Computed values

Calculations on S substituting for F (2-fold site) in YCoF5 (C2/c) (1 in 20) with r2SCAN+rVV10 yield a total spin moment per cell of 13 Bohr magnetons and a largest atomic spin magnetic moment of 2.752 Bohr magnetons.
Calculations on a neutral F vacancy (V_{F}) (site 2 of 3) in orthorhombic ordered Rb0.8K0.2F (Immm, No. 71) (30-site supercell) with LDA (remark: doubtful: the moment doesn't fit the electron count, so bands are partly filled on this k-mesh) yield a total spin moment per cell of 0.667 Bohr magnetons and a largest atomic spin magnetic moment of 0.100 Bohr magnetons.
Calculations on a Sc-for-Y substitution (Sc_{Y}) (6-fold site) in rhombohedral Y7FeI12 (R-3, No. 148) (1 in every 14 substituted) with r²SCAN yield a total spin moment per cell of 2 Bohr magnetons and a largest atomic spin magnetic moment of 0.894 Bohr magnetons.
Calculations on a P-for-O substitution (P_{O}) in wurtzite BeO (4.17% P-doped) with GGA-PBEsol yield a total spin moment per cell of 1 Bohr magnetons and a largest atomic spin magnetic moment of 0.286 Bohr magnetons.
With MS0, we obtain for a neutral Mg vacancy (V_{Mg}) (site 1 of 2) in orthorhombic ordered Mg0.5Zn0.5O (Pmc21, No. 26) (32-site supercell) a total spin moment per cell of 2 Bohr magnetons and a largest atomic spin magnetic moment of 0.447 Bohr magnetons.
Calculations on a neutral Al vacancy (V_{Al}) (site 3 of 3) in monoclinic Ga3Al4BN8 (Cm, No. 8) (32-site supercell) with TASK (remark: doubtful: the cell, or its vacuum, may be too small for this result) yield a total spin moment per cell of 1 Bohr magnetons and a largest atomic spin magnetic moment of 0.376 Bohr magnetons.
With GGA-PBEsol, we obtain for a Ta-for-Li substitution (Ta_{Li}) (site 2 of 2) in hexagonal LiO (1 in every 16 substituted) (remark: doubtful: the moment doesn't fit the electron count, so bands are partly filled on this k-mesh) a total spin moment per cell of 1.069 Bohr magnetons and a largest atomic spin magnetic moment of 0.331 Bohr magnetons.
With HSE, we obtain for Ta substituting for Ga in zinc-blende GaSb (F-43m) (6.25% Ta) a total spin moment per cell of 2 Bohr magnetons and a largest atomic spin magnetic moment of 1.277 Bohr magnetons.